Calculated properties

Crystal; Method; Remark; Result
β-Al0.75In0.25GaO3/β-Ga2O3 interface, coherently strained to (−201)-oriented β-In0.25Ga1.75O3; a dielectric-dependent hybrid with spin–orbit coupling; -; "CBO (β-Ga2O3 − β-Al0.75In0.25GaO3) -0.545 eV; calculated energy gap of β-Al0.75In0.25GaO3 5.322 eV; calculated energy gap of β-Ga2O3 4.803 eV"
tetragonal Rb2CaH4 (001)/chalcopyrite AgAlTe2 (110) interface; r2SCAN+rVV10 with HSE06 band edges; -; "VBO (Rb2CaH4 − AgAlTe2) -1.15 eV; CBO (Rb2CaH4 − AgAlTe2) 1.32 eV"
tetragonal Ca2ZnN2 (001)/SiO2 (001) [P41212] interface; r2SCAN+rVV10 with HSE06 band edges; -; "VBO (Ca2ZnN2 − SiO2) 3.85 eV; CBO (Ca2ZnN2 − SiO2) -2.11 eV"
rock salt-structured ScN (001)–Ta (110) interface; r2SCAN+rVV10; -; interlayer distance at the interface 1.56 Å
a-La0.7Sc0.3O1.5 gate dielectric on InGaAs2; r2SCAN with hybrid band edges; "a learned potential made the glass; this method failed its lab check"; "CBO (La0.7Sc0.3O1.5 − InGaAs2) 2.641 eV; VBO (InGaAs2 − La0.7Sc0.3O1.5) 2.011 eV"
Pnnm Zr2Se(010) on P4/mmm NbIr(101); r2SCAN+rVV10; -; "work of interfacial separation 3.33 J/m²; shortest interatomic distance across the interface 2.42 Å; ΔΦ (Zr2Se relative to NbIr) -0.66 eV"
largely disordered Os3Ca/a-HfO2 stack, with 4.5 O/nm² at the interface; r²SCAN; a learned potential made the glass; vacuum WF of the gate electrode with the dielectric removed 2.987 eV
P63/mmc Ti(0001) on R-3 MgPSe3(0001); r2SCAN+rVV10 with HSE06 band edges; this method failed a lab check: a barrier's change between two metals on one substrate; "n-type Schottky barrier 2.05 eV; p-type Schottky barrier 0.96 eV"